Computed values

TiO2 (P3121) by r²SCAN → shear modulus of elasticity 11 GPa, Young modulus 21 GPa [measured: TiO2 (phase not stated): shear modulus = 111 GPa, Young's modulus = 290 GPa (ceramic)]
Zn3(PO4)2 (Fdd2) by r²SCAN → calculated energy band gap 4.24 eV